crystal & space group & theory & remark & result \\
\hline
KLiPdO₂ & C2/m, #12 & HSE06 & - & mean atomic volume 16 Å^3/atom \\
Rb$_2$AgRhH$_6$ & P$\bar{3}$m1 & r2SCAN & without LO-TO splitting & top zone-centre optical mode 1828 1/cm \\